cesium hexachlororuthenate(IV) (Cs₂RuCl₆) (space group Fm-3m) / r2SCAN+rVV10 (remark: without LO-TO splitting) / highest-frequency Γ mode without LO–TO splitting: 326 cm⁻¹
Ag2HgGeTe3Se (space group Cm) / r2SCAN+rVV10 (remark: without LO-TO splitting) / highest-frequency Γ mode without LO–TO splitting: 259 cm⁻¹